## MgZn3S2Te2 in Pm, Se substituting for S (next to 1 Mg and 3 Zn), 1 in 8
r2SCAN+SOC results
remark: doubtful: it includes the strain energy of another functional's geometry
substitution energy E_sub: 0.2 eV

## tetragonal Hf4RhCu in P4/mmm, Fe dopant on a Cu site (Fe_Cu), on 1 of 4 sublattice sites
MACE-MPA-0 (machine-learned potential) results
substitution energy E_sub: 0.3 eV